Simulation summary

wurtzite AlP [P63mc], +0.8% biaxial strain in the (0001) plane | DFT-PBEsol (remark: without LO-TO splitting) | highest zone-center phonon frequency 427 cm-1
Lu2Ni2GeSi [P-6m2], on the lattice of La2Ni2GeSi | WC | calculated band gap 0.00 eV
boron monoselenide [Fmm2] | HSE06+D3 (remark: without LO-TO splitting) | highest zone-center phonon frequency 1016 cm-1
Pb₄STe₃ [C2/m], [010] axis strained uniaxially by +1.5% | DFT-PBEsol (remark: without LO-TO splitting) | highest zone-center phonon frequency 156 cm-1